TiCu<sub>4</sub> (I4/m) | DFT-r2SCAN | atomic volume: 12.3 Å^3/atom
TaMnPt<sub>2</sub> (I4/mmm) | DFT-PBEsol | length of lattice vector a: 3.859 Å | lattice parameter c: 7.898 Å
TiCl<sub>2</sub> (Fmm2), two-dimensional (2D) nanosheet, number of layers: 4 | DFT (LDA) | ionization energy: 4.41 eV
CuO (P42/mmc), Au substituting for Cu, 1 in 16 | DFT-HSE06 | substitutional energy: 1.29 eV
ordered CaNi<sub>2</sub>P<sub>0.5</sub>As<sub>1.5</sub> (C222) | DFT-r2SCAN | length of lattice vector a: 5.752 Å | lattice parameter b: 5.776 Å | lattice parameter c: 9.472 Å
MgLaAgSi2 (I-4m2), (100) surface, 4.2 Å film | DFT-HSE06 | ionization energy: 3.19 eV
Rb<sub>2</sub>GeClI<sub>3</sub> (Immm) | vdW-DF2 | calculated bandgap energy: 1.44 eV
(10-11)-oriented InGeBr<sub>3</sub> surface (R-3), 12.2 Å slab | optB88-vdW | ionization energy: 5.50 eV
CuBC<sub>4</sub>N<sub>4</sub> (P-43m), C-site F (FC), substitution level 1/16 | DFT (LDA) | calculated maximum bandgap in the neighbourhood of the Fermi energy: 1.506 eV | calculated gap between the highest occupied and lowest unoccupied levels: 0.766 eV
ordered ZnSe<sub>0.125</sub>Te<sub>0.875</sub> (Cm), neutral Te-site vacancy (VTe) (site 2 of 5), 32-atom host supercell, chemical potentials taken from the elemental phases | DFT (LDA) (remark: doubtful: it includes the strain energy of another functional's geometry) | formation enthalpy: 3.39 eV
Ir<sub>2</sub>CoAl, (11-20)-oriented slab, roughly 8 angstroms thick | DFT (LDA) | DOS near E<sub>F</sub> (about ±0.2 eV): 1.204 states/eV per atom | electron spin polarization in an energy window around E<sub>F</sub>: -16.97 % | highest spin moment of any atom: 1.235 Bohr magnetons
ScNbAs (P4/nmm), Nb-site Ta (TaNb), substitution level 1/8 | DFT-PBEsol | DOS near E<sub>F</sub> (about ±0.4 eV): 0.628 states/eV per atom
Ag<sub>2</sub>SbAsSe<sub>2</sub> (Pmn2<sub>1</sub>) | DFT-PBEsol | atomic volume: 26.7 Å^3/atom
Pt4AuSn (P21/m) | rMS-RPBEl | DOS near E<sub>F</sub> (about ±0.4 eV): 0.567 states/eV per atom
BaMnFeP<sub>2</sub> (I-4m2), P-site Cl (ClP), substitution level 1/10 | DFT-r2SCAN (remark: doubtful) | DOS near E<sub>F</sub> (about ±0.4 eV): 0.497 states/eV per atom | electron spin polarization in an energy window around E<sub>F</sub>: 32.69 % | M<sub>tot</sub> per cell: 6.512 Bohr magnetons | highest spin moment of any atom: 3.837 Bohr magnetons
(100)-oriented BiInSe<sub>3</sub> surface (Pnma), 4.9 Å slab | DFT-PBEsol | ionization energy: 5.54 eV
Rb2Te5 (C2/m), (001) surface, 15.3 Å film | vdW-DF2 (remark: doubtful: it includes the strain energy of another functional's geometry) | surface formation energy: 0.21 J/m^2
(100)-oriented BaAgSn surface (P4/nmm), 7.3 Å slab | DFT-r2SCAN | work function: 2.84 eV
L12 TiPt3 (Pm-3m), Fe substituting for Ti, 1 in 8 | PET-OMat-S (machine-learned potential) | substitutional energy: 2.42 eV
Fe<sub>9</sub>Se<sub>8</sub> (Fm-3m) | DFT-PBEsol (remark: doubtful) | formation energy from the elements: -0.22 eV atom⁻¹
Y2Si2O7 (P21/m), Bi substituting for Si (site 1 of 2), 1 in 8 | DFT (LDA) | calculated maximum bandgap in the neighbourhood of the Fermi energy: 3.469 eV | calculated gap between the highest occupied and lowest unoccupied levels: 0.419 eV
Sc<sub>6</sub>As<sub>2</sub>S (C2/m) | DFT-PBEsol | DOS near E<sub>F</sub> (about ±0.2 eV): 1.014 states/eV per atom | arithmetic mean of the Voigt and Reuss shear moduli: 52.35 GPa | VRH Young's modulus: 130.5 GPa | Hill-averaged Poisson ratio: 0.246 | isotropic aggregate V<sub>P</sub>: 6.056 km s⁻¹ | shear sound speed (polycrystalline): 3.514 km s⁻¹
LaIrGe (P6<sub>3</sub>/mmc), neutral antisite Ir on the Ge sublattice (IrGe), simulation box of 24 atoms | DFT-r2SCAN | DOS near E<sub>F</sub> (about ±0.4 eV): 0.712 states/eV per atom
NiAs-type ZrTe | DFT-PBEsol | calculated bandgap energy: 0.00 eV
Nb4B2SnAs (P-6m2), (11-20) surface, 5.0 Å film | DFT-r2SCAN | work function: 3.99 eV
(110)-oriented Nb<sub>2</sub>Ru<sub>3</sub>Al surface (P4/mmm), 8.7 Å slab | DFT-HSE06 (remark: doubtful: it includes the strain energy of another functional's geometry) | surface formation energy: 2.24 J/m^2
Sc4AsS2 (P21/m), Ge substituting for As, 1 in 4 | DFT-r2SCAN | length of lattice vector a: 3.706 Å | lattice parameter b: 12.19 Å | lattice parameter c: 6.258 Å | average distance from the dopant site to its 6 nearest neighbors: 2.787 Å | ΔV<sub>atom</sub>/V<sub>atom</sub>: 0.470 %
(110)-oriented YAlC surface (Cmcm), 16.2 Å slab | r²SCAN+SOC | DOS near E<sub>F</sub> (about ±0.2 eV): 0.378 states/eV per atom
Ba<sub>2</sub>CdSe<sub>2</sub>F<sub>2</sub> (P-4m2) | DFT-r2SCAN | length of lattice vector a: 4.290 Å | lattice parameter c: 9.549 Å
Y<sub>3</sub>Si (Pnma), neutral Y-site vacancy (VY) (3-fold site), simulation box of 32 atoms | DFT-r2SCAN | DOS near E<sub>F</sub> (about ±0.4 eV): 1.089 states/eV per atom
Zr<sub>2</sub>AsN (P4/mmm) | DFT (LDA) | atomic volume: 15.8 Å^3/atom
(100)-oriented In<sub>3</sub>AsSSe<sub>2</sub> surface (Pmn2<sub>1</sub>), 4.1 Å slab | r²SCAN+D3(BJ)-ATM | electron affinity: 3.65 eV